## SnMg4Se2Te3 (space group R3m), (0001) plane strained biaxially by +2%
r2SCAN results
(0001) out-of-plane strain: -1.369 %

## Ga3In2As4Sb (space group R3m), (0001) plane strained biaxially by -2%
r2SCAN results
(0001) out-of-plane strain: 1.022 %

## B3PAsSb (space group P3m1), -1.5% biaxial strain in the (0001) plane
r2SCAN results
(0001) out-of-plane strain: 0.351 %

## Hg3Mg2Se3Te2 (space group R3m), (0001) plane strained biaxially by +3%
r2SCAN results
(0001) out-of-plane strain: -2.437 %

## FeV3Nb2 (space group R-3m), (0001) plane strained biaxially by -3%
r2SCAN results
(0001) out-of-plane strain: 3.293 %

## Ga2B4As3Sb3 (space group P3m1), -1% biaxial strain in the (0001) plane
r2SCAN results
(0001) out-of-plane strain: 0.314 %

## rhombohedral BTO (space group R3m), (0001) plane strained biaxially by +2.4%
r2SCAN results
(0001) out-of-plane strain: -0.532 %

## hafnium diselenide (space group R-3m), (0001) plane strained biaxially by +3%
HSE06+D3 results
(0001) out-of-plane strain: -1.419 %

## 2H-niobium disulphide, (0001) plane strained biaxially by +1.2%
r²SCAN+D3(BJ) results
(0001) out-of-plane strain: -0.594 %

## In4NP3 (space group R3m), (0001) plane strained biaxially by +1%
r2SCAN results
(0001) out-of-plane strain: -0.596 %

## GaInSTe (space group P-3m1), (0001) plane strained biaxially by -0.5%
r²SCAN+D3(BJ) results
(0001) out-of-plane strain: 0.342 %

## 4H-silicon carbide, (0001) plane strained biaxially by -3.6%
r2SCAN results
(0001) out-of-plane strain: 0.670 %

## AlGa2InO6 (space group R-3), (0001) plane strained biaxially by +0.75%
r2SCAN results
(0001) out-of-plane strain: -0.421 %

## 4Hb-tantalum(IV) sulfide, (0001) plane strained biaxially by +1%
r²SCAN+D3(BJ) results
(0001) out-of-plane strain: -0.399 %

## wurtzite AlP (space group P63mc), +1% biaxial strain in the (0001) plane
r2SCAN results
(0001) out-of-plane strain: -0.457 %

## MgZn5S3Se3 (space group P3m1), -1.2% biaxial strain in the (0001) plane
r2SCAN results
(0001) out-of-plane strain: 0.751 %